DFT results

With GGA-PBEsol, we obtain for the (110) face of FeFr3F6 (space group Fm-3m) (film 13.5 angstroms in thickness) a valence band maximum below the vacuum level of 4.8 eV.
Calculations on the (110) face of AuCsC2 (space group P4/mmm) (film 13.4 angstroms in thickness) with optB88-vdW yield a valence band maximum below the vacuum level of 4.7 eV.
With HSE, we obtain for the (110) face of lead zirconium oxide (PbZrO3) (space group P2_1/c) (film 8.7 angstroms in thickness) a valence band maximum below the vacuum level of 5.5 eV.
Calculations on the (010) face of copper indium disulfide (CuInS2) (space group Pna2_1) (film 3.9 angstroms in thickness) with r²SCAN+D3(BJ) yield a valence band maximum below the vacuum level of 5.3 eV. Measurements on CuInS2 (I-42d) find an ionisation energy of 5.05 eV.
With r²SCAN+rVV10, we obtain for the (010) face of TaSr2RbO5 (space group Immm) (film 12.5 angstroms in thickness) a valence band maximum below the vacuum level of 5.1 eV.
With GGA-PBEsol, we obtain for the (001) face of calcium pyroselenite (CaSe2O5) (space group C2/c) (film 10.7 angstroms in thickness) a valence band maximum below the vacuum level of 6.6 eV.
With HSE, we obtain for the (001) face of scandium sesquiselenide (Sc2Se3) (space group Fddd) (film 22.8 angstroms in thickness) a valence band maximum below the vacuum level of 5.7 eV.
With HSE, we obtain for the (010) surface of InAl4As2Sb3 (space group Cm) (4.3 Å film) a valence band maximum below the vacuum level of 5.6 eV.
With r²SCAN, we obtain for the (010) face of lithium cyanide (LiCN) (space group Pnma) (film 9.1 angstroms in thickness) a valence band maximum below the vacuum level of 8.0 eV.
With HSE, we obtain for the (100) face of Ga2BAs2Sb (space group Imm2) (film 9.7 angstroms in thickness) a valence band maximum below the vacuum level of 5.5 eV.
With r²SCAN, we obtain for the (100) surface of Sr2TeH2 (space group I4/mmm) (8.2 Å film) a valence band maximum below the vacuum level of 2.5 eV.
With r²SCAN+SOC, we obtain for the (010) face of HgCu2GeS3Te (space group Cm) (film 7.9 angstroms in thickness) a valence band maximum below the vacuum level of 5.6 eV.
Calculations on the (100) face of Zn2Hg3Te5 (space group I-4m2) (film 4.5 angstroms in thickness) with r²SCAN yield a valence band maximum below the vacuum level of 5.2 eV.
Calculations on a sheet of SrS2O6 with MS2 yield a valence band maximum below the vacuum level of 8.3 eV.
Calculations on the (11-20) face of HgCd4STe4 (space group R3m) (film 6.8 angstroms in thickness) with HISS yield a valence band maximum below the vacuum level of 6.0 eV.
With GGA-PBEsol, we obtain for the (11-20) surface of LiSn3BiTe5 (space group R3m) (4.4 Å film) a valence band maximum below the vacuum level of 4.7 eV.
With HSE, we obtain for the (110) surface of TlPS3 (space group Immm) (15.4 Å film) a valence band maximum below the vacuum level of 6.3 eV.
Calculations on the (11-20) face of CdMgSeTe (space group R3m) (film 8.8 angstroms in thickness) with r²SCAN yield a valence band maximum below the vacuum level of 5.9 eV.
With DFT-LDA, we obtain for the (110) face of In3As2Sb (space group Cmc2_1) (film 4.3 angstroms in thickness) a valence band maximum below the vacuum level of 5.2 eV.
With GGA-PBEsol, we obtain for a (010)-oriented film of cadmium germanium nitride (CdGeN2) (around 14 Å in thickness, indices relative to the ordered structure's axes, outermost Cd exchanged for Hg) a valence band maximum below the vacuum level of 5.9 eV.
Calculations on the (11-20) face of α-gallia (film 5.0 angstroms in thickness) with r²SCAN yield a valence band maximum below the vacuum level of 7.2 eV.
Calculations on the (11-20) face of TlScGeBr6 (space group P312) (film 10.5 angstroms in thickness) with HSE yield a valence band maximum below the vacuum level of 6.9 eV.
Calculations on an isolated sheet of diindium pentatelluride (In2Te5) (space group C2/m) (number of layers: 1) with HSE06+D3 yield a valence band maximum below the vacuum level of 5.5 eV.
Calculations on a (010) film of Cd2HgTe3 (about 14 Å thick ({110} on the underlying cubic axes), with Se for the outermost Te) with GGA-PBEsol yield a valence band maximum below the vacuum level of 5.2 eV.